Computed values

r2SCAN ΔSCF on r2SCAN+rVV10 geometries run on uncovered (111) face of iridium, surface Ir atom (bonded to 9 Ir, and to O of the adsorbate; 0.1 Å above the adsorbate-free surface's top heavy atom) beside intact adsorbed MoO2Cl2, coverage 0.98 per nm² (remark: its lab check passed, but had no case like this; partly dissociated, with a bond stretched by over 18%; at best metastable, as a reacted form is lower) finished: Ir 4f7/2 core-level binding energy relative to EF (calibrated against one experimental peak) = 60.76 eV, Ir 4f7/2 chemical shift referenced to the substrate's own Ir 4f7/2 line = -0.05 eV, Ir 4f7/2 XPS shift due to initial-state effects, measured from the substrate's own peak = -0.07 eV, Ir 4f7/2 core-level shift from the substrate line (final-state part only) = 0.02 eV